Crystal, Case, Method, Remark, Result
Ru(10-11) surface reaction C2(ad) → 2 C(ad), -, RPBE//rev-vdW-DF2, not checked against measurements, energy of reaction with all species adsorbed separately -1.48 eV
reaction MoCp2Cl2* + Al(CH3)3* → MoCp2Cl* + Al(CH3)3Cl* on Mo(110), -, RPBE//rev-vdW-DF2, this method puts whole depositions too far uphill; a pose with a barely broken bond is lower, energy of reaction with all species adsorbed separately -1.85 eV
amorphous Si₃N₄ with 4.3 NH₂ and 4.3 NH per 100 Å² of surface, "reaction N-H* + AlEt3 → N-AlEt2* + C2H6 (AlEt3 = triethylaluminium), 1.16 nm² of surface per supercell", rev-vdW-DF2//r2SCAN+rVV10, not checked against measurements; its edge-sharing tetrahedra may be unusually reactive; one patch of a glass that a learned potential made; the slab has a lower form, adsorbed-product state energy with respect to the isolated reactants -1.74 eV; reaction energy between isolated reactants and isolated products -1.54 eV; overall energy change from isolated reactants to isolated products (with annealing of the surface) -2.26 eV; product desorption energy 0.20 eV
Ge(001)-(2×1):H, "reaction H* + H* → H2(g) (recombinative desorption) at the two atoms of one dimer (Ge-H and Si-H), slab model with a 2.56 nm² lateral cell", HSE06-D3(BJ)//r2SCAN+rVV10 with a ωB97M-V cluster correction, not checked against measurements; other bonds change too; the surface rearranged as it relaxed, E_rxn to fully separated products 1.85 eV; energy of reaction to the adsorbed products (desorption not included) 1.78 eV; E_des of the gaseous product 0.07 eV
"H-terminated Si(100)-(2×1), one H per surface dimer atom", "reaction EtOH → OEt* + H* (by O-H scission, opening one of the surface's Si-Si bonds; EtOH = ethanol), 1.18 nm² of surface per supercell", rev-vdW-DF2//r2SCAN+rVV10, not checked against measurements, adsorbed-product state energy with respect to the isolated reactants -0.88 eV
CH₃CHC(O)CHCCC* + O* -> CH₂CHC(O)CHCCC* + OH* on Ir (211), -, optB88-vdW//rev-vdW-DF2, not checked against measurements, energy of reaction with all species adsorbed separately -0.17 eV
"ZrO₂(-111) in the monoclinic phase, hydroxylated with 4.5 bridge-site OH per nm²", "etch step *Zr + *OH + HBr(g) → *Zr-Br + H2O(g) (HBr turning OH into H2O), periodic surface cell, 1.33 nm² in area", ωB97M-V//r2SCAN+rVV10, not checked against measurements, ΔE (separated reactants → separated products) -0.79 eV
amorphous Al₂O₃ surface with an OH density of 7.2 nm⁻², "reaction [C8H17S]* + MoCl5 → Cl* + [C8H17S]MoCl4 at a full inhibitor layer of 1-octanethiol (bound by OctSH + OH* → C8H17S* + H2O; 4.5 per nm²), less one molecule per cell,, 1.11 nm² of surface per supercell", rev-vdW-DF2//r2SCAN+rVV10, not checked against measurements; in the adsorbed product the ligand only bridges to the surface; one patch of a glass that a learned potential made; the slab has a lower form, adsorbed-product state energy with respect to the isolated reactants -1.31 eV
"bare CoSi2(111), ending in a Si-Co-Si trilayer", "reaction SiMe3(NMe2) → C5H14NSi* + H* (by C-H scission; SiMe3(NMe2) = (dimethylamino)trimethylsilane), 1.10 nm² cell", RPBE//r2SCAN+rVV10, not checked against measurements, adsorbed-product state energy with respect to the isolated reactants 0.30 eV
amorphous SiO2 with 4.1 OH per nm², "reaction O-H* + SiH3Me → O-SiH2Me* + H2 (SiH3Me = methylsilane), 1.45 nm² cell", HSE06-D3(BJ)//r2SCAN+rVV10, not checked against measurements; one patch of a glass that a learned potential made; the slab has a lower form, adsorbed-product state energy with respect to the isolated reactants -1.13 eV; reaction energy between isolated reactants and isolated products -1.07 eV; product desorption energy 0.06 eV
the reaction BN* → B* + N* on Ni-terminated δ-Ni2Si(100) (axes b < a < c), -, optB88-vdW//rev-vdW-DF2, not checked against measurements, energy of reaction with all species adsorbed separately 1.20 eV
Cu2O(100) with 5.6 bridging OH per nm² (a model of copper's native oxide), "reaction O-H* + HfCp2Me2 → O-Hf(C5H5)2Me* + CH4 (HfCp2Me2 = bis(cyclopentadienyl)dimethylhafnium), 1.43 nm² cell", HSE06-D3(BJ)//r2SCAN+rVV10, not checked against measurements, adsorbed-product state energy with respect to the isolated reactants -2.80 eV; reaction energy between isolated reactants and isolated products -2.56 eV; product desorption energy 0.24 eV
SiH₂I₂* → SiH₂I* + I* on the Si-terminated C54-TiSi₂(111) surface, -, rev-vdW-DF2, not checked against measurements; a pose with a barely broken bond is lower, energy of reaction with all species adsorbed separately -0.97 eV
"loss of one H atom from adsorbed CH₃CH₂NHCH₃ to the Rh(111) surface, leaving CH₃CHNHCH₃* and H*", -, rev-vdW-DF2, not checked against measurements, energy of reaction with all species adsorbed separately -0.22 eV
bare tungsten(110), "reaction SiH(NMe2)3 → Si(NMe2)3* + H* (SiH(NMe2)3 = tris(dimethylamino)silane) at a full inhibitor layer of aniline (bound by aniline → C6H6N* + ½ H2; 2.0 per nm²), less one molecule per cell,, 1.48 nm² of surface per supercell", rev-vdW-DF2//r2SCAN+rVV10, not checked against measurements, adsorbed-product state energy with respect to the isolated reactants -2.47 eV
ligand dissociation over Si-terminated Mo₅Si₃(110) (*Mo(N(CH₃)₂) → *Mo + *N(CH₃)₂), -, RPBE//rev-vdW-DF2, this method puts whole depositions too far uphill, energy of reaction with all species adsorbed separately 0.80 eV
bare platinum(111), "reaction MoO2Cl2 → MoO2Cl* + Cl* at a full inhibitor layer of (dimethylamino)trimethylsilane (bound by SiMe3(NMe2) → SiC5H14N* + ½ H2; 1.8 per nm²), less one molecule per cell,, 1.67 nm² of surface per supercell", rev-vdW-DF2//r2SCAN+rVV10, not checked against measurements, adsorbed-product state energy with respect to the isolated reactants -1.74 eV
"GaN(0001), with OH on three in four of the top Ga atoms and H2O on the rest", "etch step *Ga + *OH + HCl(g) → *Ga-Cl + H2O(g) (HCl turning OH into H2O), 1.05 nm² cell", RPBE//r2SCAN+rVV10, "not checked against measurements; the polar slab has an unscreened field; the surface is metastable, as it has a lower form", "ΔE (separated reactants → separated products, best site) -0.44 eV"
"Al–CH₂CHCH₂ bond cleavage in adsorbed Al(CH₂CHCH₂), giving Al* + CH₂CHCH₂*, on Al/Ir-terminated IrAl(110)", -, rev-vdW-DF2, this method puts whole depositions too far uphill, energy of reaction with all species adsorbed separately -0.18 eV
surface reaction Al(N(CH₃)₂)3F(ads) → Al(N(CH₃)₂)2F(ads) + N(CH₃)₂(ads) on aluminum-terminated Al₃Ti(110), -, RPBE//rev-vdW-DF2, this method puts whole depositions too far uphill, energy of reaction with all species adsorbed separately -1.09 eV
Ni(111) surface reaction C2(ad) → 2 C(ad), -, rev-vdW-DF2, not checked against measurements, energy of reaction with all species adsorbed separately 0.36 eV
clean TiC(100) slab, "etch step NF3(g) → F (on 1 Ti) + NF2 (on 1 Ti) (NF3 breaking its N-F bond), periodic surface cell, 1.21 nm² in area", r2SCAN+rVV10, not checked against measurements; the path was followed in a higher electronic state, reaction energy from the separated reactants to the product -2.13 eV
SiClN(CH₃)₂* → N(CH₃)₂* + SiCl* on hex. MoSi₂(10-11) (Si-term.), -, optB88-vdW//rev-vdW-DF2, not checked against measurements, energy of reaction with all species adsorbed separately 0.02 eV
amorphous Y2O3, "reaction Y-O + HF → Y-F + H-O of one molecule with one Y-O bond, at one 2.32 Å bond picked for a low transition state, with the attacked Y bonded to 6 O, and the leaving O to 3 Y at angles of 96° and 131° to the bond", r2SCAN+rVV10, this method missed its lab check on reaction energies; a learned potential made the glass; other bonds change too; the search is unsure in glasses with a metal; the molecule falls apart with no barrier, E(product) − E(empty glass) − E(free molecule) -2.13 eV